crystal  space group  case  theory  result
As2Se3  C2/m  K on As's site, on the 4i site with 3 Se neighbours at a mean 2.47 Å  r2SCAN+rVV10  QTAIM charge of the K atom with the defect in the 0 charge state 0.78 e; QTAIM charge of the K atom with the defect in the -2 charge state 0.75 e
ordered Mg₀.₇₅Cd₀.₂₅Te  P4̄3m, No. 215  Kᵢ, ordered phase of the alloy  r2SCAN+rVV10  QTAIM charge of the K atom with the defect in the +1 charge state 0.68 e